| formula | space group | theory | result |
|---|---|---|---|
| Mn(NH₂SO₃)₂·4H₂O | P2₁/c, #14 | r²SCAN+U+rVV10 | magnitude of CQ(Mn) 19.1 MHz; highest Mn NQR frequency 5.06 MHz; main component Vzz of the EFG tensor at S 2.40 ×10²¹ V/m²; S quadrupolar asymmetry parameter ηQ 0.73; magnitude of CQ(S) 4.03 MHz; highest S NQR frequency 2.18 MHz |
| K₂TbYSe₄ | P2/m, #10 | r²SCAN+rVV10 | valence-band separation Ev1 − Ev2 0.00 eV |
| Ba₂SrBiO₅ | Cmc2₁, #36 | hybrid DFT (HSE06) | calculated electronic band gap Eg with SOC included 0.00 eV |
| NaBiMgS₃ | P2₁/m, #11 | r²SCAN shifted to the HSE06 gap + spin-orbit coupling | calculated excess of the optical onset over the energy gap 0.08 eV; lowest photon energy with direct absorption coefficient α_dir ≥ 10 μm⁻¹ 2.25 eV; optical absorption coefficient for vertical transitions at a wavelength of 589 nm 5.9 per μm; η_max of an ideal 0.5 μm thick solar cell (direct transitions only) 26.3 % |
| MnU₂N₃ | Immm, #71 | DFT (r2SCAN) | 2p orbital population per N atom (occupied states) 3.9; occupied N 2p band centre relative to EF -4.38 eV |
| Sr₂LaF₇ | P3m1, #156 | DFT (r2SCAN) | average atomic basin volume of strontium from Bader analysis 16.4 Å^3; average atomic basin volume of lanthanum from Bader analysis 16.8 Å^3; average atomic basin volume of fluorine from Bader analysis 14.0 Å^3 |
| Sr₂Pd₂In₃ | C2/m, #12 | DFT (r2SCAN) | heat of formation -0.67 eV/atom |
| ScNb₅ | Cmmm, #65 | DFT (r2SCAN) | Sc 3d contribution to N(EF) in states per eV per Sc atom 1.22; Nb 4d contribution to N(EF) in states per eV per Nb atom 1.23 |
| C₇H₅Cl₂N₃ | P1̄, #2 | r²SCAN+rVV10 | 3p orbital population per Cl atom (occupied states) 5.0; Cl 3p-band center vs. VBM (occupied states) -3.34 eV |
| La₃Y₇ | C2/m, #12 | DFT (r2SCAN) | heat of formation 0.06 eV/atom |
| La₅SnSi₂ | I4/mcm, #140 | DFT (r2SCAN) | net spin moment with SOC 1.13 μB per formula unit |
| WPt2Zn | P4/mmm | DFT (r2SCAN) | R(450 nm) 51 %; R(550 nm) 54 %; R(633 nm) 60 %; R(650 nm) 61 % |
| Tl₅TaSe₆ | C2/m, #12 | r²SCAN+rVV10 | absorption cross section per unit volume of a small sphere in water from 400 to 700 nm 14 μm²/μm³; absorption cross section per unit volume of a small sphere in water from 700 to 1350 nm 8.1 μm²/μm³ |
| La₂HBr₃ | C2/m, #12 | r²SCAN+rVV10 | electron effective mass for density of states calculations 1.6 m_0; effective density of states in the conduction band at room temperature 5.2e+19 per cm³; energy offset of the next same-spin conduction band 0.02 eV; hole effective mass mp* 2.0 m_0; valence band DOS mass 2.8 m_0; valence band effective density of states Nv at room temperature 1.2e+20 per cm³ |
| Ni₆IrPd | P4/mmm, #123 | DFT (r2SCAN) | N(EF) with SOC 1.15 per eV per atom |
| LiLa4CoO8 | Cmmm | hybrid DFT (HSE06) | highest Co on-site moment magnitude within atom-centered spheres 1.70 μ_B |
| Th₅GeSe₄ | Immm, #71 | r²SCAN+rVV10 | average atomic basin volume of thorium from Bader analysis 24.2 Å^3; average atomic basin volume of germanium from Bader analysis 30.0 Å^3; average atomic basin volume of selenium from Bader analysis 28.2 Å^3 |
| Ac₃PuO₇ | Cmcm, #63 | r²SCAN+U | nearest-neighbour Pu–O distance 2.13 Å; nearest-neighbour Ac–O distance 2.44 Å |
| Hf₂FeCo | P4/mmm, #123 | DFT (r2SCAN) | worst-axis ρ0λ 13.9 ×10⁻¹⁶ Ω m²; degree of transport spin polarisation 60 % |
| Rb₄SiSe₄ | P4₂/nmc, #137 | r²SCAN+rVV10 shifted to the HSE06 gap | refractive index for 589 nm light polarised normal to the c axis 2.03; index of refraction along c at a wavelength of 589 nm 2.02 |
| BaSr₂SnCl₈ | Pmmm, #47 | r²SCAN+rVV10 | m*h,b 0.94 m_0; hole effective mass along the a axis 4.2 m_0; hole eff. mass (c direction) 28 m_0 |
| TaZn₂In | P4/mmm, #123 | DFT (r2SCAN) | Ta 5d contribution to N(EF) in states per eV per Ta atom 0.58; Zn 3d contribution to N(EF) in states per eV per Zn atom 0.009; In 5s contribution to N(EF) in states per eV per In atom 0.005; In 5p contribution to N(EF) in states per eV per In atom 0.14 |
| Pd₄Pt₄Zn | I4/mmm, #139 | DFT (r2SCAN) | ε1 at 633 nm -16; ε″(633 nm) 21 |
| Sc₂Se | P6₃/mmc, #194 | DFT (r2SCAN) | unscreened plasma frequency 2.25 eV; Fermi velocity vF (rms) 2.43 ×10⁵ m/s; ρ0 × λ 25.8 ×10⁻¹⁶ Ω m²; smallest principal plasma frequency 2.12 eV; largest principal plasma frequency 2.31 eV; ρ × λ (best axis) 22.8 ×10⁻¹⁶ Ω m² |